Simulation summary

Formula & Space group & System & Theory & Formation energy per atom [eV atom⁻¹] \\
\hline
Mo2Se3S & P3m1, #156 & - & r²SCAN+rVV10 & -0.81 \\
CdxMg1−xSiAs2 (x = 0.357) & I-42d, #122 & random mixed crystal & r2SCAN & -0.34 \\
NixMn1−xO (x = 0.75) & Fm-3m, #225 & random mixed crystal & r²SCAN+U & -1.41 \\
ScPSe2S2 & P-1 & - & r²SCAN+rVV10 & -0.98 \\